Mo solute atom at the [1-10]-axis Σ3 symmetric tilt CSL boundary on the (111) plane of bcc W, solute on the most highly compressed W site, 0.70 nm² of boundary per solute atom
functional: r2SCAN meta-GGA
remark: this method missed its lab check
E_seg relative to a substitutional site in bulk W (negative if bound): -0.06 eV